Within optB88-vdW on rev-vdW-DF2 geometries, an ordered monolayer of the carboxylic acid C7H5F9O2 (R-COOH → RCOO* + ½ H2, R = 1H,1H,2H,2H-perfluorohexyl) on bare Co(0001) (2.72 molecules per nm², 1 per cell) (remark: not checked against measurements; uncertain by about 0.2 μB) is found to have a change in the ferromagnetic slab's spin moment on coating of -0.1 μB per molecule.